When CdZnGe2As4 in I-4 is calculated with HSE, the atomic volume is 24 Å3/atom.
We ran SevenNet-0+D3(BJ) (machine-learned potential) on In3As2Sb in Cmc2_1 and found that its atomic volume is 30 Å3/atom.